transition-state theory on ωB97M-V//r²SCAN+rVV10 run on amorphous HfO2 with 6.7 OH/nm², reaction O-H* + Hf(NMe2)4 → O-Hf(NMe2)3* + HNMe2 (Hf(NMe2)4 = tetrakis(dimethylamido)hafnium) at a full inhibitor layer of pinacolborane (bound by HBpin + H* → BC6H12O2* + H2; 3.3 per nm²), 10 Pa gas pressure, 1.19 nm² cell (remark: not checked against measurements; from a constrained structure, not a true saddle; one patch of a glass that a learned potential made; with estimated vibrations) finished: log10 of the rate constant of the reaction from the adsorbed state in s⁻¹ (250 °C) = -48.5